Calculated properties

Ag4Si [I-42m] by DFT-r2SCAN → density of states within about 0.2 eV of the Fermi level 0.111 states/eV per atom, Drude plasma energy (mean over directions) 3.181 eV, Drude plasma energy (in the basal plane) 3.002 eV, Drude plasma energy (along c) 3.513 eV, resistivity times mean free path, ρλ (mean over directions) 42.71 10⁻¹⁶ Ω m², resistivity times mean free path, ρλ (in the basal plane) 46.35 10⁻¹⁶ Ω m²
Ca₂HfZrSbP₃ [Pm], -1% biaxial strain in the (001) plane by DFT-HSE06 → density of states within about 0.2 eV of the Fermi level 0.110 states/eV per atom, energy relative to the unstrained cell 2.068 meV/atom, mean in-plane stress, positive in tension -1.468 GPa
BaSrAuAg [F4̄3m] by DFT-r2SCAN → density of states within about 0.2 eV of the Fermi level 0.714 states/eV per atom, mean Fermi velocity 5.261 10⁵ m/s, Drude plasma energy (mean over directions) 4.486 eV, resistivity times mean free path, ρλ (mean over directions) 14.17 10⁻¹⁶ Ω m²
Ta₂MoSe₄Te₂ [P3m1], -2.4% uniaxial strain along [11-20] by DFT (LDA) → density of states within about 0.2 eV of the Fermi level 0.649 states/eV per atom
W₂MoC₂Si [Amm2] by rev-vdW-DF2 → density of states within about 0.2 eV of the Fermi level 0.428 states/eV per atom
Ti3W2Ru [P4/mmm] by optB88-vdW → density of states within about 0.2 eV of the Fermi level 1.137 states/eV per atom
Zr₃AlC [Pm3̄m] by DFT-HSE06 → density of states within about 0.2 eV of the Fermi level 0.349 states/eV per atom, shear modulus (Hill average) 91.44 GPa, Young's modulus (Hill average) 227.3 GPa, elastic constant C11 306.1 GPa, elastic constant C12 68.05 GPa, elastic constant C44 76.58 GPa
ScPtCd [I4mm] by AM05 → density of states within about 0.2 eV of the Fermi level 0.318 states/eV per atom, mean Fermi velocity 5.495 10⁵ m/s
PtCuGa2 [I-4m2] by DFT (LDA) → density of states within about 0.2 eV of the Fermi level 0.233 states/eV per atom, mean Fermi velocity 8.022 10⁵ m/s
Ta₂Ti₃CN₄ [P6̄m2] by DFT (LDA) → density of states within about 0.2 eV of the Fermi level 0.805 states/eV per atom, largest spin moment on one atom 0.001 μB
Cu₂Ni [Cmcm], on the lattice of Cu2Al by BEEF-vdW → density of states within about 0.2 eV of the Fermi level 0.570 states/eV per atom
Pt2Al [I4/mmm] by MS0 → density of states within about 0.2 eV of the Fermi level 0.339 states/eV per atom, mean Fermi velocity 9.061 10⁵ m/s, Drude plasma energy (mean over directions) 7.610 eV, Drude plasma energy (in the basal plane) 7.816 eV, Drude plasma energy (along c) 7.182 eV, resistivity times mean free path, ρλ (mean over directions) 8.413 10⁻¹⁶ Ω m²
Pd₅Ag [P4/mmm] by LDA (VWN) → density of states within about 0.2 eV of the Fermi level 1.759 states/eV per atom
V2Nb3N5 [P-6m2] by WC → density of states within about 0.2 eV of the Fermi level 0.163 states/eV per atom
YGdAl₄ [F4̄3m] by DFT-PBEsol → density of states within about 0.2 eV of the Fermi level 0.581 states/eV per atom, spin polarisation near the Fermi level -21.52 %, largest spin moment on one atom 7.217 μB
NiV [Pm-3m] by DFT (LDA) → density of states within about 0.2 eV of the Fermi level 1.965 states/eV per atom, mean Fermi velocity 2.494 10⁵ m/s, largest spin moment on one atom 0.000 μB
SrLaPt₂Zn₂ [P3̄m1] by WC (remark: doubtful) → density of states within about 0.2 eV of the Fermi level 0.610 states/eV per atom
TiCu3Ga4 [P4/mmm] by DFT-r2SCAN → density of states within about 0.2 eV of the Fermi level 0.475 states/eV per atom
Ta4AuC2S [P-6m2] by DFT (LDA) → density of states within about 0.2 eV of the Fermi level 0.330 states/eV per atom
PdNiIn₂ [Fm3̄m] by DFT-PBEsol → density of states within about 0.2 eV of the Fermi level 0.392 states/eV per atom, mean Fermi velocity 8.824 10⁵ m/s, shear modulus (Hill average) 34.20 GPa, Young's modulus (Hill average) 94.76 GPa, elastic constant C11 158.1 GPa, elastic constant C12 127.8 GPa
Rh2CuAl [P4mm] by DFT-r2SCAN → density of states within about 0.2 eV of the Fermi level 0.818 states/eV per atom, mean Fermi velocity 3.182 10⁵ m/s, Drude plasma energy (mean over directions) 4.716 eV, Drude plasma energy (in the basal plane) 5.382 eV, Drude plasma energy (along c) 2.964 eV, resistivity times mean free path, ρλ (mean over directions) 8.747 10⁻¹⁶ Ω m²
B2 CoSi, +0.5% uniaxial strain along [001] by DFT-PBEsol → density of states within about 0.2 eV of the Fermi level 0.896 states/eV per atom, mean Fermi velocity 2.596 10⁵ m/s, spin polarisation near the Fermi level -52.36 %, largest spin moment on one atom 0.471 μB, energy relative to the unstrained cell -0.182 meV/atom, uniaxial stress, positive in tension -0.672 GPa
MgYSn₂ [P4/mmm] by SCAN → density of states within about 0.2 eV of the Fermi level 0.436 states/eV per atom, mean Fermi velocity 7.561 10⁵ m/s
Ta₃Pd₂ [I4/mmm] by revTPSS → density of states within about 0.2 eV of the Fermi level 0.679 states/eV per atom
Fe₃CoPd₂ [P4/mmm], on the lattice of Fe3CoNi2 by DFT-r2SCAN → density of states within about 0.2 eV of the Fermi level 0.731 states/eV per atom, spin polarisation near the Fermi level -64.72 %, largest spin moment on one atom 3.048 μB
Pb3Ge2Sn [Imm2] by DFT-PBEsol → density of states within about 0.2 eV of the Fermi level 0.219 states/eV per atom
rock-salt ScN, -3% biaxial strain in the (110) plane by AM05 → density of states within about 0.2 eV of the Fermi level 0.034 states/eV per atom
ZrTaNb₂N₄ [P4mm] by r²SCAN+SOC → density of states within about 0.2 eV of the Fermi level 0.414 states/eV per atom
WRuRhPt [Pmmm] by SOGGA → density of states within about 0.2 eV of the Fermi level 0.790 states/eV per atom, mean Fermi velocity 3.848 10⁵ m/s
CuIn₂ [I4/mcm], on the lattice of AuIn2 by DFT-r2SCAN → density of states within about 0.2 eV of the Fermi level 0.388 states/eV per atom
Ti3MoIn2 [P4/mmm] by DFT-r2SCAN → density of states within about 0.2 eV of the Fermi level 0.572 states/eV per atom, Drude plasma energy (mean over directions) 2.287 eV, Drude plasma energy (in the basal plane) 2.557 eV, resistivity times mean free path, ρλ (mean over directions) 25.74 10⁻¹⁶ Ω m², resistivity times mean free path, ρλ (in the basal plane) 23.81 10⁻¹⁶ Ω m²
Ag₂Au₃Zn [P4/mmm], on the lattice of Ag2Pd3Zn by r²SCAN+rVV10 → density of states within about 0.2 eV of the Fermi level 0.261 states/eV per atom